DFT results

HSE06 on r²SCAN geometries predicts that a hydroxyl's H at interstitial H (charge -1; with two electrons trapped on metals) in amorphous oxide of Ga and Zn in the atomic ratio 2:1 (remark: such values missed their lab check, which had only other elements; a learned potential made the glass; some sites may ionize in a larger cell; some sites aren't minima in HSE06; most sites include a lasting rearrangement of the glass) has a size of the quadrupole coupling C_Q of ²H (mean over 34 sites) of 0.248 MHz, a size of the quadrupole coupling C_Q of ²H (lowest of 34 sites) of 0.168 MHz, a size of the quadrupole coupling C_Q of ²H (highest of 34 sites) of 0.314 MHz, a scatter (1σ) of the size of the quadrupole coupling C_Q of ²H (over 34 sites) of 0.046 MHz, a size of the quadrupole coupling C_Q of ²H (mean over the 9 sites where its O is bonded to 2 Ga) of 0.260 MHz and a size of the quadrupole coupling C_Q of ²H (mean over the 7 sites where its O is bonded to 1 Ga and 1 Zn) of 0.279 MHz. HSE06 on r²SCAN geometries gives an H on metal at an O vacancy holding one H (charge +1) in amorphous oxide of Ga and Zn in the atomic ratio 5:1 (remark: such values missed their lab check, which had only other elements; a learned potential made the glass; some sites include a lasting rearrangement of the glass) a size of the quadrupole coupling C_Q of ²H (mean over the 3 sites where it's bonded to 1 Ga and 1 Zn) of 0.082 MHz.